Simulation summary

Task: estimate the DFT (r2SCAN) result for hcp Ru (10-12)[1-210] symmetric tilt grain boundary containing In (solute concentration at the boundary of 1 atom/0.69 nm²) (remark: not checked against measurements).
Answer: ΔE_seg,FS from substitutional bulk Ru, solute in as-cleaved position, negative if bound -1.44 eV